At the r2SCAN+rVV10 level, a Cl atom (in C3H7Cl2Si; bonded to Si; accepting an H bond from O; one of 2 alike) of the adsorbed product of the step O-H* + Si(nPr)Cl3 → O-Si(nPr)Cl2* + HCl on hydroxyl-terminated α-Al₂O₃(0001) at a bridging OH coverage of 15.3 nm⁻² (adsorbed at a surface density of 0.73 × 10¹⁴ per cm²) (remark: the product may have lower forms) shows a Cl–Si bond length of 2.10 Å, an acceptor···H separation in the H bond accepted from O–H of 2.18 Å and a height above the topmost non-hydrogen atom of the adsorbate-free surface of 2.7 Å.
At the LAK on r2SCAN geometries level, an O atom (neighbours Ga at 1.81 Å (which has 3 O), Zn at 1.96 Å (4 O), In at 2.20 Å (5 O); 1.99 Å from the defect) at an O vacancy (charge +1; the missing O was bonded to 3 Ga; nearest metals Ga at 1.8 Å, Ga at 2.0 Å, Ga at 2.4 Å, Ga at 2.8 Å and Zn at 3.4 Å) in amorphous InGaZnO4 (cooled at 3 K/ps) (remark: a learned potential made the glass; this form is never the stable one in HSE06) shows a local s spin magnetization inside the PAW sphere of 0.004 electrons and a np↑ − np↓ within the atomic PAW sphere of 0.078 electrons.
At the scalar-relativistic r2SCAN level, an isolated Zn⁰–Br⁰ atom pair (best candidate found for the electronic ground state) shows a HOMO level at 0.25 Å separation of -1.72 eV, a HOMO level at 0.3 Å separation of -2.32 eV, a HOMO level at 0.35 Å separation of -3.09 eV, a HOMO level at 0.4 Å separation of -4.35 eV, a HOMO level at 0.45 Å separation of -4.65 eV and a HOMO level at 0.5 Å separation of -3.25 eV.
According to transition-state theory on rev-vdW-DF2//r2SCAN+rVV10, the reaction O-[C2H6ClSi]* + Hf(NMe2)4 → O-Hf(NMe2)3* + [C2H6ClSi]NMe2 (Hf(NMe2)4 = tetrakis(dimethylamido)hafnium) at a full inhibitor layer of dichlorodimethylsilane (bound by SiMe2Cl2 + H* → SiC2H6Cl* + HCl; 2.8 per nm²), less one molecule per cell, on amorphous SiO2 with 4.1 OH per nm² (1.45 nm² cell, gas at 10 Pa) (remark: not checked against measurements; from a constrained structure, not a true saddle; one patch of a glass that a learned potential made; the slab has a lower form; the true top may be higher; with estimated vibrations) has a log₁₀ of the net reaction rate per surface site (s⁻¹) at 150 °C, side reactions ignored of -9.3, a log₁₀ of the net reaction rate per surface site (s⁻¹) at 250 °C, side reactions ignored of -8.6 and a log₁₀ of the net reaction rate per surface site (s⁻¹) at 350 °C, side reactions ignored of -8.1.